Calculated properties

Crystal	Case	Theory	Remark	Isotropic ²⁹Si hyperfine parameter A_iso [MHz]	Axial component b of the ²⁹Si hyperfine tensor (A∥ = a + 2b) [MHz]
4H-SiC	B substituting for C neighboring Ge substituting for Si, 4H polytype, charge +1, spin 1, on the hexagonal site of Si and the quasi-cubic site of C, about C1 symmetry, nucleus: Si with 3 C at 1.87 to 1.88 Å and 1 B at 2.00 Å, 2.0 Å from the atom with the most spin	DD-PBE0 on HSE06 geometries	the ground state is unsure; the isotropic part lacks core polarization	2.64	-7.69
Si	Pt substitutional neighboring a S substitutional, charge 0, spin 1, about C3v symmetry, nucleus: Si with 4 Si at 2.35 to 2.36 Å, 5.81 Å from the atom with the most spin, mean of 3 alike	DD-PBE0 on HSE06 geometries	the ground state is unsure; sensitive to the k-mesh; the isotropic part lacks core polarization	-7.59	-0.48